Within revPBE+D3, PbCuAsS3 (space group Pmn21, no. 31) is found to have a high-frequency relative permittivity of 10.6.
CuAlTe2 (space group I-42d, no. 122) was studied in r2SCAN+rVV10, where its length of lattice vector a equals 6.014 Å and its lattice parameter c equals 11.955 Å. Experimentally, CuAlTe2 (I-42d) has a = 5.976, c = 11.8 Å (chalcopyrite, 298 K).